compound	symmetry	system	method	remark	result
anatase polymorph of TiO$_{2}$ with 1 O-site vacancy and substitution of 1 Ti by Zn per 16 formula units	-	minimum-energy configuration among those sampled, fully optimized, Pm symmetry, axes as in undistorted anatase, ordered a ≤ b	PBEsol on r2SCAN+rVV10 geometries	this method missed its lab check	electronic contribution to the permittivity along a 6.56; high-frequency dielectric constant along b 6.14; high-frequency relative permittivity parallel to the c axis 5.97
3-atom Ni nucleus on a Cu(111) substrate	-	minimum-energy configuration found, non-reacted with the surface	RPBE	the same calculation in r2SCAN+rVV10 missed its lab check	energy released per atom when isolated adatoms aggregate into the cluster (positive if exothermic) 0.49 eV; detachment energy of one atom to an isolated adatom 0.96 eV; energy per atom relative to the bulk metal 1.06 eV; average binding energy per atom of the supported cluster, free-atom reference (positive = bound) 3.08 eV
SiO$_{2}$ (amorphous, 4.1 surface OH per nm²)	-	O atom (in CO2; bonded to C) of reacted CO2 (inserted into a surface Si-O bond), adsorbate coverage of 0.69 per nm²	r2SCAN ΔSCF on r2SCAN+rVV10 geometries	its lab check passed, but had no case like this; one small patch, and a learned potential made the glass; the surface is metastable, as it has a lower form; other products may be lower	O 1s binding energy (referenced to the vacuum level of the adsorbate-free surface, calibrated to one measured line) 538.43 eV; O 1s BE shift from the substrate signal 0.22 eV; initial-state contribution to the O 1s core-level shift relative to the substrate peak 0.10 eV; final-state term of ΔE$_{B}$(O 1s) relative to the substrate peak 0.12 eV
hexagonal ZnO	P6$_{3}$mc, no. 186	Li_Zn at the (0001) I2 stacking fault, in the q = -1 charge state	r2SCAN	-	lithium Bader net charge at the nearest site to the fault plane 0.89 e; nearest-neighbour distance of Li at the site closest to the fault plane 1.976 angstrom; Bader charge on Li in the bulk-like region far from the fault 0.89 e; d$_{NN}$(Li) far from the fault 1.974 angstrom
Si$_{0.5}$Ge$_{0.5}$(100)-(2×1):Cl surface (one Cl on each dimer atom) with 0.8 O per nm² then adsorbed	-	removal of one surface atom as SiO(g), 1.23 nm² surface cell	HSE06//r2SCAN+rVV10	not checked against measurements; a rebuilt layer, which a real surface needn't reach; an upper bound; one random arrangement of the alloy	minimum removal energy over the sites sampled, any ligands coming from the surface 4.77 eV
a-HfO$_{2}$ with an OH site density of 6.7 sites/nm²	-	dichlorobis(cyclopentadienyl)hafnium adsorbed on a full inhibitor layer of bis(dimethylamino)dimethylsilane (bound by SiMe2(NMe2)2 + H* → SiC4H12N* + C2H7N; 1.7 per nm²), in-plane cell area 1.19 nm², pressure of the gas 10 Pa	transition-state theory on HSE06-D3(BJ)//r2SCAN+rVV10	not checked against measurements; one patch of a glass that a learned potential made; with estimated vibrations	log₁₀ of the equilibrium fractional surface coverage of the undissociated molecule at 250 °C, reactions excluded -6.5
Ge(111) with top-site H termination (one H per top Ge atom) and 2.4 I per nm² substituted for H	-	1.25 nm² surface cell	HSE06//r2SCAN+rVV10	r2SCAN+rVV10 missed its lab check on level shifts	vacuum-level shift ΔE$_{vac}$ from the unmodified surface, with the slab-interior potential as reference 0.67 eV
monoclinic ZrO$_{2}$(-111) ALD starting surface with 4.5 bridging hydroxyls (OH) per nm²	-	reaction O-H* + O-Zr(NEtMe)3* → (O)2Zr(NEtMe)2* + HNEtMe (later ligand exchange; following O-H* + Zr(NEtMe)4 → O-Zr(NEtMe)3* + HNEtMe; the grafted Zr is bonded to two O of the surface), 1.33 nm² surface cell	rev-vdW-DF2//r2SCAN+rVV10	r2SCAN+rVV10 missed its lab check on barriers; other bonds change too	overall reaction barrier, maximum energy rise from any state to a subsequent state, including product desorption 1.20 eV